Simulation summary

Within transition-state theory on rev-vdW-DF2//r2SCAN+rVV10, 1,2-ethanedithiol adsorbed on methylated a-SiO₂ (SiOCH model) with 2.8 Si-CH₃ and 1.4 OH per nm² (cell footprint 1.45 nm², gas pressure set to 10 Pa) (remark: not checked against measurements; one patch of a glass that a learned potential made; the slab may have a lower form) is found to have a log10 of the equilibrium fractional coverage by the intact molecule, ignoring reactions (250 °C) of -5.6.